Computed values

Calculations on the point defect Mn<sub>Al</sub> in Co<sub>2</sub>AlSi<sub>2</sub> (space group P-3m1) (1 out of 6) with r²SCAN+rVV10 yield a density of electronic states g(E) within roughly 0.4 eV on either side of the Fermi level of 0.338 states/eV per atom, a spin polarisation of the electronic states near the Fermi level of -2.71 %, a total spin moment per cell of 3.952 Bohr magnetons and a largest single-site spin moment (m<sub>max</sub>) of 3.357 Bohr magnetons.
With DFT-HSE06, we obtain for the point defect Va<sub>Mg</sub><sup>0</sup> (10-fold site) in BaMg<sub>8</sub>Al<sub>4</sub> (space group I4/mmm) (52-atom host supercell) a density of electronic states g(E) within roughly 0.4 eV on either side of the Fermi level of 0.350 states/eV per atom.
Calculations on a neutral Co vacancy (site 3 of 4) in TiTaCo4Pt2 (space group Pmm2) (32-atom cell) with DFT-r2SCAN (remark: doubtful) yield a density of electronic states g(E) within roughly 0.4 eV on either side of the Fermi level of 0.453 states/eV per atom, a spin polarisation of the electronic states near the Fermi level of -59.24 %, a total spin moment per cell of 10.03 Bohr magnetons and a largest single-site spin moment (m<sub>max</sub>) of 1.517 Bohr magnetons.
With DFT-PBEsol, we obtain for the point defect Va<sub>Ni</sub><sup>0</sup> (6-fold site) in LaNi<sub>3</sub>Cu (space group Imma) (30-atom host supercell) a density of electronic states g(E) within roughly 0.4 eV on either side of the Fermi level of 0.880 states/eV per atom.
Calculations on ZrTe<sub>3</sub> (space group P2<sub>1</sub>/m) with DFT-r2SCAN yield a density of electronic states g(E) within roughly 0.4 eV on either side of the Fermi level of 0.278 states/eV per atom.
Calculations on the point defect Va<sub>Pt</sub><sup>0</sup> (site 2 of 2) in MgScPt<sub>4</sub>Si<sub>2</sub> (space group Amm2) (24-atom host supercell) with optB88-vdW yield a density of electronic states g(E) within roughly 0.4 eV on either side of the Fermi level of 0.358 states/eV per atom.
Calculations on the point defect Va<sub>Hf</sub><sup>0</sup> in HfMnIr<sub>2</sub> (space group Pmmm) (32-atom host supercell) with DFT-PBEsol yield a density of electronic states g(E) within roughly 0.4 eV on either side of the Fermi level of 0.606 states/eV per atom, a total spin moment per cell of 0.001 Bohr magnetons and a largest single-site spin moment (m<sub>max</sub>) of 3.424 Bohr magnetons.
With HSEsol, we obtain for the point defect Sn<sub>Sb</sub> (site 2 of 2) in Y<sub>6</sub>As<sub>2</sub>Sb<sub>3</sub>Bi (space group P-1) (1 out of 12) a density of electronic states g(E) within roughly 0.4 eV on either side of the Fermi level of 0.143 states/eV per atom.
With DFT-r2SCAN, we obtain for SrWO<sub>3</sub> (space group Imma) (remark: doubtful) a density of electronic states g(E) within roughly 0.4 eV on either side of the Fermi level of 0.335 states/eV per atom.
Calculations on LaYAl<sub>2</sub> (space group Fm-3m) with DFT-HSE06 yield a density of electronic states g(E) within roughly 0.4 eV on either side of the Fermi level of 0.303 states/eV per atom.
Calculations on the point defect Ta<sub>Nb</sub> (15-fold site) in Nb<sub>6</sub>Zn<sub>7</sub> (space group R-3m) (1 out of 24) with DFT-PBEsol yield a density of electronic states g(E) within roughly 0.4 eV on either side of the Fermi level of 0.667 states/eV per atom.
With DFT-HSE06, we obtain for the point defect Va<sub>Ba</sub><sup>0</sup> in BaPd<sub>2</sub>Ag<sub>4</sub> (space group I4/mmm) (28-atom host supercell) a density of electronic states g(E) within roughly 0.4 eV on either side of the Fermi level of 0.274 states/eV per atom.
With vdW-DF, we obtain for Ta3SiGe4 (space group P-43m) a density of electronic states g(E) within roughly 0.4 eV on either side of the Fermi level of 0.854 states/eV per atom and a Γ-point frequency of the computational cell's topmost phonon branch of 268.8 cm^-1.
With DFT-r2SCAN, we obtain for In substituting for Al in BaSrPdAl (space group R3m) (1 in 7) a density of electronic states g(E) within roughly 0.4 eV on either side of the Fermi level of 0.858 states/eV per atom.
Calculations on the point defect Cl<sub>O</sub> in Sr<sub>2</sub>MgRhO<sub>6</sub> (space group R-3) (1 out of 18) with DFT-PBEsol (remark: not the ground state; doubtful) yield a density of electronic states g(E) within roughly 0.4 eV on either side of the Fermi level of 0.409 states/eV per atom, a spin polarisation of the electronic states near the Fermi level of -10.62 %, a total spin moment per cell of 2.577 Bohr magnetons and a largest single-site spin moment (m<sub>max</sub>) of 1.077 Bohr magnetons.
Calculations on Sr<sub>2</sub>AgB<sub>2</sub>S<sub>6</sub> (space group C2/m) with DFT-HSE06 yield a density of electronic states g(E) within roughly 0.4 eV on either side of the Fermi level of 0.073 states/eV per atom.
With DFT-r2SCAN, we obtain for As substituting for Si in Zr3SiC (space group Cmcm) (16.7% As) a density of electronic states g(E) within roughly 0.4 eV on either side of the Fermi level of 0.538 states/eV per atom.
Calculations on WRuB<sub>4</sub> (space group P-6m2) with DFT-HSE06 yield a density of electronic states g(E) within roughly 0.4 eV on either side of the Fermi level of 0.223 states/eV per atom.
Calculations on the point defect Sb<sub>Ta</sub> in Ta<sub>4</sub>N<sub>5</sub> (space group I4/m) (1 out of 16) with HSEsol yield a density of electronic states g(E) within roughly 0.4 eV on either side of the Fermi level of 0.141 states/eV per atom.
With DFT-PBEsol, we obtain for LiPdH (space group P4/mmm) a density of electronic states g(E) within roughly 0.4 eV on either side of the Fermi level of 0.142 states/eV per atom.
With DFT-PBEsol, we obtain for a neutral As vacancy in CsCuAs (space group C2/m) (36-atom cell) a density of electronic states g(E) within roughly 0.4 eV on either side of the Fermi level of 0.556 states/eV per atom.
Calculations on BaCo<sub>2</sub>P<sub>4</sub> (space group I4/mmm) with OFR2 yield a density of electronic states g(E) within roughly 0.4 eV on either side of the Fermi level of 0.611 states/eV per atom.
With HSE12s, we obtain for Pd<sub>7</sub>ZnAs<sub>2</sub>Te<sub>2</sub> (space group I4/mmm) a density of electronic states g(E) within roughly 0.4 eV on either side of the Fermi level of 0.308 states/eV per atom.
Calculations on the point defect Li<sub>Au</sub> (next to 12 Au) in NiAu<sub>3</sub> (space group P4/mmm) (1 out of 24) with DFT-PBEsol yield a density of electronic states g(E) within roughly 0.4 eV on either side of the Fermi level of 0.894 states/eV per atom.
With DFT-PBEsol, we obtain for the point defect Ga<sub>Zn</sub><sup>0</sup> in Ir<sub>2</sub>ZnGa (space group P4/mmm) (32-atom host supercell) a density of electronic states g(E) within roughly 0.4 eV on either side of the Fermi level of 0.254 states/eV per atom.
Calculations on Ca<sub>2</sub>RuZn<sub>3</sub> (space group R-3m) with PBEsol+U yield a density of electronic states g(E) within roughly 0.4 eV on either side of the Fermi level of 0.511 states/eV per atom.
With HSE03, we obtain for LaPd<sub>6</sub>Bi (space group P4/mmm) a density of electronic states g(E) within roughly 0.4 eV on either side of the Fermi level of 0.306 states/eV per atom.
With BLYP, we obtain for Ni substituting for Rh in La6RhCo (space group R-3) (1 in 4) a density of electronic states g(E) within roughly 0.4 eV on either side of the Fermi level of 1.286 states/eV per atom.
Calculations on the point defect Zn<sub>Al</sub> in Ti<sub>8</sub>Al<sub>2</sub>CN<sub>5</sub> (space group P-3m1) (with 25% zinc) with HSEsol yield a density of electronic states g(E) within roughly 0.4 eV on either side of the Fermi level of 0.278 states/eV per atom.
Calculations on BaRh<sub>3</sub>Zn<sub>2</sub> (space group P6/mmm) with DFT-r2SCAN yield a density of electronic states g(E) within roughly 0.4 eV on either side of the Fermi level of 1.003 states/eV per atom, a VRH shear modulus G of 48.75 GPa, an aggregate Young's modulus Y (VRH) of 128.6 GPa, a C11 of 169.3 GPa, a C12 of 85.87 GPa and a C13 of 87.96 GPa.
With HISS, we obtain for the point defect Va<sub>Sc</sub><sup>0</sup> (next to 2 Sc, 4 Si and 8 Zn) in Sc<sub>2</sub>Zn<sub>3</sub>Si (space group Fmmm) (36-atom host supercell) a density of electronic states g(E) within roughly 0.4 eV on either side of the Fermi level of 0.370 states/eV per atom.
With optPBE-vdW, we obtain for the point defect Si<sub>Sb</sub> in AuInSb (space group F-43m) (1 out of 8) (remark: doubtful) a density of electronic states g(E) within roughly 0.4 eV on either side of the Fermi level of 0.532 states/eV per atom.